{"formula": "Nb3Mo3CuAl", "sg": "#146", "case": "Pt substitutional on Cu, 1 out of 4", "xc": "r2SCAN", "electronic DOS in a window of about ±0.4 eV centered on the Fermi energy [states/eV per atom]": 0.986}
{"formula": "(010) Al5NAs4 surface", "sg": "#8", "case": "7.7 Å slab", "xc": "r2SCAN+D4", "IP [eV]": 5.6}
{"formula": "Ba2AgAuAs2", "sg": "#187", "xc": "revTPSS", "electronic DOS in a window of about ±0.4 eV centered on the Fermi energy [states/eV per atom]": 0.127}
{"formula": "Ag2SnS2Te", "sg": "Cmc21", "case": "(100) surface, 18.4 Å film", "xc": "r2SCAN", "IP [eV]": 5.4}
{"formula": "SrIn5", "sg": "F-43m", "case": "neutral In interstitial, 24-atom cell, In-rich", "xc": "HSE06", "remark": "doubtful: it includes the strain energy of another functional's geometry", "defect formation enthalpy ΔH_f [eV]": 0.3}
{"formula": "Sn4Hg2Se3Te3", "sg": "Pm", "xc": "PET-MAD-S 1.6 (machine-learned potential)", "E_f [eV per atom]": -0.3}
{"formula": "Hf2NbTe6", "sg": "#12", "case": "free-standing 2D crystal, 2L", "xc": "HSE06+D3(BJ)", "electronic DOS in a window of about ±0.2 eV centered on the Fermi energy [states/eV per atom]": 0.372}
{"formula": "LiLa2FeO6", "sg": "#148", "case": "Mo substitutional on Fe, 1 out of 4", "xc": "MS0", "remark": "not the ground state", "theoretical widest gap in the density of states around E_F [eV]": 0.710, "theoretical energy gap between occupied and unoccupied states [eV]": 0.129}
{"formula": "Mg3Ru2PtSn3", "sg": "#189", "xc": "SevenNet-0 (machine-learned potential)", "remark": "without LO-TO splitting", "top zone-centre optical mode [cm⁻¹]": 291}
{"formula": "D019 MoIr3", "case": "Pb substitutional on Mo, 1 out of 6", "xc": "PET-MAD-S 1.6 (machine-learned potential)", "substitution energy [eV]": 2.7}
{"formula": "(001) WInO4 surface", "sg": "#14", "case": "10.6 Å slab", "xc": "HSE12s+SOC", "theoretical E_g^dir [eV]": 2.218}
{"formula": "W2NCl8", "sg": "#2", "case": "O substitutional on N, 1 out of 4", "xc": "LDA", "remark": "doubtful: it includes the strain energy of another functional's geometry", "substitution energy [eV]": -1.8}
{"formula": "(100) La2PtPd2 surface", "sg": "#71", "case": "12.4 Å slab", "xc": "HSEsol", "work function [eV]": 3.2}
{"formula": "(10-10) WCo4Al surface", "sg": "#164", "case": "12.0 Å slab", "xc": "r2SCAN", "average nearest-neighbor distance [angstrom]": 2.405, "film thickness (nucleus to nucleus) [angstrom]": 11.04, "shortest interatomic distance d_min [angstrom]": 2.254}
{"formula": "ordered Mg0.5Zn0.5La", "sg": "#123", "xc": "vdW-DF-cx", "theoretical E_g [eV]": 0.0}
{"formula": "(100) Ta8Pd surface", "sg": "#139", "case": "4.8 Å slab", "xc": "HSE06", "theoretical E_g [eV]": 0.0}